First-principles data

Ruddlesden-Popper Sr4Ti3O10, (001) film clamped to the lattice of LaNiO3, space group Cmce, the ideal Ruddlesden-Popper cell's axes a ≤ b by PBEsol on r2SCAN+rVV10 geometries (remark: not checked against measurements; the Ruddlesden-Popper cell can't hold tilts that may lower it) -> mean Born effective charge of O along a -3.18 e, mean Born effective charge of O along b -3.18 e, mean Born effective charge of O along c -2.83 e
CH₂CHCHCH₂* + O* -> CH₂CHCHCH* + OH* on Ir (100) by harmonic transition-state theory on RPBE//rev-vdW-DF2 -> log10 of the forward rate constant in s⁻¹ (200 °C, per site at unit coverages) 2.5, log10 of the forward rate constant in s⁻¹ (300 °C, per site at unit coverages) 4.2, log10 of the forward rate constant in s⁻¹ (400 °C, per site at unit coverages) 5.4, log10 of the backward rate constant in s⁻¹ (300 °C, per site at unit coverages) 2.4
bixbyite In₂O₃, defect pair of a N atom occupying an O lattice site and a N atom occupying an O lattice site, charge +2, spin 1, about C2 symmetry, nucleus: O with 4 In at 2.10 to 2.28 Å, 3.25 Å from the atom with the most spin, mean of 2 alike by PBEsol on HSE06 geometries -> isotropic ¹⁷O hyperfine coupling a -5.83 MHz, axial ¹⁷O hyperfine coupling b (A∥ = a + 2b) -1.41 MHz, quadrupole coupling eQVzz/h of ¹⁷O -1.51 MHz, net spin on the atom (in its Voronoi cell) 0.018 electrons
amorphous In-Ga oxide (In:Ga = 1:2), O atom (bonded to 2 In and 1 Ga at 1.80 to 2.20 Å), defect-free, quenched sample 7 by HSE06 on r2SCAN geometries (remark: such values missed their lab check; a learned potential made the glass) -> quadrupole coupling C_Q of ¹⁷O 5.59 MHz
amorphous ternary oxide containing indium and zinc in a mole ratio of 1 to 1, Zn atom (neighbours O at 2.01, 2.03 and 2.07 Å; H at 1.73 Å; nearest metal Zn at 3.06 Å; 1.73 Å from the defect) at an O vacancy holding one H (charge -1; as H on metal; the missing O was bonded to 1 In and 2 Zn; nearest metals Zn at 1.7 Å, In at 1.9 Å, Zn at 2.0 Å, Zn at 3.1 Å and Zn at 3.4 Å) by HSE06 on r2SCAN geometries (remark: such values missed their lab check; a learned potential made the glass; it may ionize in a larger cell; metals trap two of the electrons, and in HSE06 such forms are almost never as stable as charge +1) -> quadrupole coupling C_Q of ⁶⁷Zn 15.3 MHz, field-gradient asymmetry η 0.88
amorphous indium gallium oxide (In:Ga = 1:5 in atomic ratio) with interstitial oxygen by DFT (r2SCAN) (remark: a learned potential made the glass; not checked against measurements; it may sooner change its charge at most sites; a lower hop is often missed) -> standard deviation over sites of the lowest single-hop barrier (charge 0, the O-O bond passes to another pair of O) 0.14 eV
1T-HfS₂ (P3̄m1), K atom occupying a Hf lattice site, dopant-favourable growth limit, (Δμ_K, Δμ_Hf) = (-2.61, -5.1) eV with respect to the elements by r2SCAN+rVV10 with HSE06 band edges (remark: a lower state may be missing; not checked against measurements) -> formation energy with Fermi level at valence band top (charge -3) 6.22 eV, formation energy with Fermi level in mid gap 3.44 eV
amorphous In-Ga-Zn-O (In:Ga:Zn = 5:1:3), nearest metal to an H on metal at interstitial H (charge -1) by HSE06 on r2SCAN geometries (remark: such values missed their lab check, which had only other elements; a learned potential made the glass; some sites include a lasting rearrangement of the glass; most sites probably have a lower form) -> size of the quadrupole coupling C_Q of ¹¹⁵In (mean over 13 sites where that is In) 230 MHz, size of the quadrupole coupling C_Q of ¹¹⁵In (lowest of 13 sites where that is In) 121 MHz, size of the quadrupole coupling C_Q of ¹¹⁵In (highest of 13 sites where that is In) 379 MHz, scatter (1σ) of the size of the quadrupole coupling C_Q of ¹¹⁵In (over 13 sites where that is In) 87 MHz, size of the quadrupole coupling C_Q of ¹¹⁵In (mean over the 3 sites where it's bonded to 4 O and 1 H) 238 MHz, size of the quadrupole coupling C_Q of ¹¹⁵In (mean over the 8 sites where it's bonded to 5 O and 1 H) 229 MHz
cubic Y₂O₃, defect pair of a Hf atom occupying an Y lattice site and a Ca atom occupying an Y lattice site, charge +1, spin 1/2, on the Y site with 6 O at a mean 2.28 Å and the Y site with 6 O at a mean 2.28 Å, about C1 symmetry, nucleus: O with 4 Y at 2.25 to 2.33 Å, 2.85 Å from the atom with the most spin by hybrid DFT (HSE06) -> isotropic ¹⁷O hyperfine coupling a -6.96 MHz, axial ¹⁷O hyperfine coupling b (A∥ = a + 2b) -10.1 MHz, net spin on the atom (in its Voronoi cell) 0.058 electrons, net s spin on the atom (in its PAW sphere) 0.001 electrons, net p spin on the atom (in its PAW sphere) 0.053 electrons
Sc+V co-substituted HfO₂ with the tetragonal P42/nmc structure (cation-site fractions: 3.12% Sc, 3.12% V), 0 GPa, Hf₃₀ScVO₆₄ quasirandom supercell, single configuration by DFT (r2SCAN) (remark: not checked against measurements; the tetragonal cell is distorted, and is tetragonal only on average) -> shortest edge of the pseudocubic cell 5.060 Å, middle edge of the pseudocubic cell 5.082 Å, longest edge of the pseudocubic cell 5.215 Å
amorphous ternary oxide containing indium and gallium in a mole ratio of 3 to 1, O atom (bonded to 3 In and 1 Ga; 3.58 Å from the defect) at an O vacancy holding one H (charge -1; as H on metal; the missing O was bonded to 3 In and 1 Ga; nearest metals In at 1.9 Å, In at 2.0 Å, Ga at 2.1 Å, In at 2.7 Å and Ga at 3.7 Å) by HSE06 on r2SCAN geometries (remark: such values missed their lab check; a learned potential made the glass; it may ionize in a larger cell; metals trap two of the electrons, and in HSE06 such forms are almost never as stable as charge +1) -> quadrupole coupling C_Q of ¹⁷O 1.64 MHz
shorted FeCAP made of (001)-oriented Pca21 Hf₀.₅Zr₀.₅O₂ and Mo(110) electrodes, 8 cation planes thick, ordered alloy, bcc Mo strained to fit the film, single domain, polarization counted from cubic fluorite, with In in place of all the outermost cations and 1/2 O removed for each outermost cation at its top interface, polarized toward the top interface by HSE06 band edges on the r2SCAN+rVV10 line-up (remark: this method missed its lab check; an interface reacted) -> electron barrier (interface that the polarization points away from) 2.13 eV, electron barrier (interface that the polarization points toward) 2.70 eV, hole barrier (interface that the polarization points away from) 3.65 eV, hole barrier (interface that the polarization points toward) 3.08 eV
β-Si3N4(0001) with 6.0 NH2 and 6.0 NH per nm², etch step (*N)2(*NH)Si(NH2) + HF(g) + H2O(g) → (*N)2(*NH)SiF + H2O(g) + NH3(g) (HF replacing NH2, with H2O as the proton's relay), 1.50 nm² cell by transition-state theory on ωB97M-V//r2SCAN+rVV10 with a CCSD(T) cluster correction (remark: r2SCAN+rVV10 missed its lab check on barriers; a lower path may exist) -> log10 of the rate constant of crossing the barrier in s⁻¹ (from the adsorbed state, 25 °C) -7.6, log10 of the rate constant of crossing the barrier in s⁻¹ (from the adsorbed state, 250 °C) 1.5, log10 of the rate constant of crossing the barrier in s⁻¹ (from the adsorbed state, 600 °C) 6.3
zinc-blende GaP, Ag atom occupying a Ga lattice site, global-minimum configuration found for each charge state by hybrid DFT (HSE06) (remark: not checked against measurements) -> transition level above valence band (-1/-2) 0.82 eV, pressure coefficient of the transition level's height above the valence band (-1/-2) 5 meV/GPa, pressure coefficient of the transition level's depth below the conduction band (-1/-2) -25 meV/GPa
amorphous ternary oxide containing indium and gallium in a mole ratio of 1 to 1, metal with the most spin at an O vacancy (charge +1) by DFT (r2SCAN) (remark: not checked against measurements; a learned potential made the glass; this method's Ga and In couplings were 30 to 70% too small in two measured radicals; the isotropic part lacks core polarization; such forms are almost never the stable ones; some sites may ionize in a larger cell; some sites aren't minima in HSE06) -> isotropic ⁶⁹Ga hyperfine coupling (mean over 15 sites where that is Ga) 1703 MHz, isotropic ⁶⁹Ga hyperfine coupling (lowest of 15 sites where that is Ga) 728 MHz, isotropic ⁶⁹Ga hyperfine coupling (highest of 15 sites where that is Ga) 3431 MHz, scatter (1σ) of the isotropic ⁶⁹Ga hyperfine coupling (over 15 sites where that is Ga) 741 MHz, isotropic ⁶⁹Ga hyperfine coupling (mean over the 12 sites where it's bonded to 3 O) 1790 MHz
bare CoSi2(111), ending in a Si-Co-Si trilayer, ordered monolayer of the thiol C8H18S (R-SH → RS* + ½ H2, R = octyl) by r2SCAN+rVV10 on rev-vdW-DF2 geometries (remark: not checked against measurements; a small difference, which magnifies errors) -> reaction energy per added molecule (on going from 3.28 to 4.10 per nm², negative if favourable) -1.5 eV, reaction energy per added molecule (on going from 4.10 to 5.47 per nm², negative if favourable) 0.3 eV
C (Fd-3m), Zn on C's site, net spin 3 μB at charge +1 and 2 μB at charge 0 by DD-r2SCAN (remark: the spin is unsure; such values missed their lab check) -> vertical emission energy if radiative (electron capture at charge +1) 4.29 eV, vertical photoionization energy (electron release from charge 0) 4.69 eV, vertical emission energy if radiative (hole capture at charge 0) 0.90 eV, vertical photoionization energy (hole release from charge +1) 1.30 eV
amorphous tin zinc oxide (Sn:Zn = 1:2 in atomic ratio) with interstitial hydrogen, averaged over 9 sites with 2 Zn around the site, EF at the CBM, relative to ½H₂ by hybrid DFT (HSE06) (remark: a learned potential made the glass; not checked against measurements; some of its traps are shallow in r2SCAN, and may ionise in a larger cell) -> formation energy (charge -1, counting only the hydride at -1) 0.92 eV
amorphous ZrF₄, reaction Zr* + F* + SiBr4(g) → ZrBr* + SiFBr3(g) at a top Zr atom (originally bonded to 6 F), surface unit cell of 1.39 nm² by ωB97M-V//r2SCAN+rVV10 (remark: not checked against measurements; one site of one small amorphous model) -> reaction energy of the ligand's uptake -0.25 eV
MgZnO₂, Pmc2₁ phase, with 12.5% of Mg replaced by Nb (2.6 × 10^21 cm^-3), ordered alloy, periodic dopants in charge state q = 0, undoped lattice parameters from r2SCAN, w/o SOC by TASK on r2SCAN geometries (remark: the same calculation in HSE06 missed its lab check) -> Fermi level above the valence band edge 5.126 eV, rise of the absorption edge 1.361 eV, optical effective mass of the electrons 0.613 m_e, unscreened plasma energy 2.44 eV
wurtzite BeO (P63mc), F on O's site next to a vacancy of O, in its lowest form at each charge by DFT (r2SCAN) (remark: not checked against measurements) -> relaxation volume (charge -1, Fermi level at the valence band top) 4.4 Å³, relaxation volume (charge -1, Fermi level at the conduction band bottom) -3.5 Å³, slope of the formation energy with tensile biaxial strain in the (001) plane (charge -1, Fermi level at the valence band top) 39 meV/%, slope of the formation energy with tensile strain under uniaxial stress along [100] (charge -1, Fermi level at the valence band top, minimum over orientations) 15 meV/%, slope of the formation energy with tensile strain under uniaxial stress along [100] (charge -1, Fermi level at the valence band top, maximum over orientations) 15 meV/%
a single Ga adatom on bare MgO(100) by r2SCAN+rVV10 (remark: this method missed its lab check on barriers) -> hopping diffusion barrier in the easiest direction 0.117 eV
the reaction HCOOH* → HCO* + OH* on Ru(0001) precovered with 1.3 hfac per nm², 1.59 nm² cell, hfac: hexafluoroacetylacetonate by RPBE//rev-vdW-DF2 (remark: an adsorbed state may be short-lived) -> activation barrier from the adsorbed reactant 0.70 eV
amorphous In-Ga oxide (In:Ga = 2:1), In atom (bonded to 5 O; 3.66 Å from the defect) at interstitial H (charge -1; as a hydroxyl; nearest metals In at 2.5 Å, In at 2.7 Å, In at 2.7 Å, In at 2.7 Å and In at 2.8 Å) by DFT (r2SCAN) (remark: not checked against measurements; a learned potential made the glass; metals trap two of the electrons, and in HSE06 such forms are almost never as stable as charge +1; includes a lasting rearrangement of the glass; without the cell's charged background, about 0.2 eV higher per unit of positive charge; with the core hole its sign may differ) -> initial-state In 1s binding-energy shift (relative to its element's mean in the defect-free film) 0.17 eV, initial-state In 1s binding-energy shift (relative to the same atom without the defect) -0.03 eV